Calculated properties

CuMn2As2O8 (space group P-1, triclinic), on the lattice of CuZn2As2O8; MACE-MPA-0 (machine-learned potential) (remark: without LO-TO splitting); highest optical phonon frequency at Γ: 817 cm^-1
HgZn4Te5 (space group I-4m2), at 6 GPa; r2SCAN; lowest zone-centre optic mode frequency (negative when imaginary): 10.38 cm^-1